{"compound": "cubic LaTh₃C₄", "space_group": "Pm-3m", "method": "r²SCAN+rVV10", "calculated bandgap [eV]": 0.0}
{"compound": "monoclinic Sr₇Ta₂O₁₂", "space_group": "P2/c", "method": "r²SCANh", "crystal density [g/cm3]": 5.96, "E_compound − E_competing phases [meV atom⁻¹]": 7}
{"compound": "IrO2", "space_group": "Pa-3", "method": "r2SCAN", "modulus of rigidity [GPa]": 159, "Young's modulus of elasticity [GPa]": 409}
{"compound": "wurtzite-derived Zn₂PN₃", "method": "derived from HSE06, and from the study of doping limits (r²SCAN, against HSE06's band edges)", "Fermi energy range ΔEF between the two doping limits [eV]": 2.97}
{"compound": "tetragonal TaRu₄Al₃", "space_group": "P4/mmm", "method": "r2SCAN", "average energy of a set of vacancies [eV]": 2.66}
{"compound": "hexagonal Y₃NiAlO₇", "space_group": "P6₃", "method": "r²SCAN+U", "bulk modulus K [GPa]": 110}
{"compound": "monoclinic TiGe₂O₆", "space_group": "C2/c", "method": "r2SCAN", "calculated bandgap [eV]": 4.9}
{"compound": "MgSnI4", "space_group": "P-3m1", "system": "vacancy: Sn", "method": "r²SCAN, with the LDA for the positron, unrelaxed", "positron annihilation lifetime in tin monovacancies [ps]": 310}
{"compound": "SrCaFe2O5", "space_group": "P212121", "method": "r2SCAN", "E_f [eV per atom]": -2.4}
{"compound": "Ag7Cr4O16", "space_group": "R-3m", "method": "r2SCAN", "magnetization M [μB/atom]": 0.0}
{"compound": "orthorhombic Ru₇IrB₁₆", "space_group": "Imm2", "method": "r2SCAN", "E_f [eV per atom]": -0.3}
{"compound": "VMnFeSi", "space_group": "F-43m", "method": "HSE06", "calculated minimum direct band gap [eV]": 1.11}
{"compound": "monoclinic Zn₃TeO₄F₄", "space_group": "P2/c", "method": "r2SCAN", "ε_elec from r2SCAN": 3.34}
{"compound": "orthorhombic TiIr₂", "space_group": "Cmcm", "method": "r2SCAN", "magnetization M [μB/atom]": 0.0}
{"compound": "hexagonal SrNiO₃", "space_group": "P6₃cm", "method": "r²SCAN+U", "bulk modulus K [GPa]": 96}
{"compound": "Mg30SnTe32", "space_group": "P-43m", "method": "r²SCAN+rVV10", "modulus of rigidity [GPa]": 13, "Young's modulus of elasticity [GPa]": 34}
{"compound": "monoclinic FeAlV₂O₈", "space_group": "C2/m", "method": "r²SCAN+U", "magnetization M [μB/atom]": 0.0}
{"compound": "tetragonal Ni₃Cu₂Pb", "space_group": "P4/nmm", "method": "r2SCAN", "crystal density [g/cm3]": 9.83, "E_compound − E_competing phases [meV atom⁻¹]": 87, "energy of cohesion [eV per atom]": 4.01, "DOS at EF [per eV per atom]": 0.67}
{"compound": "triclinic Ag₁₅CuCd₈Ge₈Se₃₂(011) surface", "space_group": "P1", "method": "r2SCAN", "surface energy γ [J/m^2]": 0.3}
{"compound": "monoclinic LiBi₄S₇", "space_group": "Cm", "method": "r²SCAN+rVV10", "crystal density [g/cm3]": 6.20, "E_compound − E_competing phases [meV atom⁻¹]": 73, "energy of cohesion [eV per atom]": 3.28, "DOS at EF [per eV per atom]": 0.37}
{"compound": "tetragonal Li₂BeSiSe₄", "space_group": "I-4", "method": "HSE06 with spin-orbit coupling", "HSE06+SOC band gap [eV]": 3.49, "VBM spin splitting (HSE06) [meV]": 6, "linear spin-splitting coefficient at the valence band maximum (HSE06) [eV Å]": 0.20, "relative weight of the Rashba component in the HSE06 valence-band-edge spin texture [%]": 0.00, "single-axis spin fraction at the valence band edge in HSE06 [%]": 50, "overall single-axis fraction of the VBM spin texture (HSE06) [%]": 50}
{"compound": "hexagonal Nd₃BeAlSe₃S₄", "space_group": "P6₃mc", "method": "r2SCAN", "crystal density [g/cm3]": 4.97, "E_compound − E_competing phases [meV atom⁻¹]": -4}
{"compound": "Co2SeS3", "space_group": "P212121", "method": "r2SCAN", "E_f [eV per atom]": -0.4}
{"compound": "monoclinic FeCoSi₂(100) surface", "space_group": "P2₁", "method": "r2SCAN", "molecular H₂ adsorption energy (DFT, r2SCAN) [eV]": -0.69}
{"compound": "cubic Y₃ScO₆", "space_group": "Ia-3", "method": "r2SCAN", "E_f [eV per atom]": -3.8}
{"compound": "perovskite BiRhO₃(011) surface", "method": "r2SCAN", "surface energy γ [J/m^2]": 0.9}
{"compound": "tetragonal La₆Zn₂O₆Te₂Se₃", "space_group": "I-4m2", "method": "r2SCAN", "bulk modulus K [GPa]": 71}
{"compound": "cubic PrMnNi₄", "space_group": "F-43m", "method": "r2SCAN", "cell volume per atom [Å³ per atom]": 14}
{"compound": "RbNa11Rh6F36", "space_group": "P3", "method": "r2SCAN", "modulus of rigidity [GPa]": 18, "Young's modulus of elasticity [GPa]": 45}
{"compound": "Sn4Se3S5", "space_group": "Cm", "method": "r²SCAN+rVV10", "crystal density [g/cm3]": 4.94, "E_compound − E_competing phases [meV atom⁻¹]": 8, "energy of cohesion [eV per atom]": 3.60}
{"compound": "orthorhombic RhCdSn", "space_group": "Amm2", "method": "r2SCAN", "E_f [eV per atom]": -0.3}
{"compound": "Ca2HfO4", "space_group": "Pbca", "method": "r2SCAN", "E_f [eV per atom]": -3.5}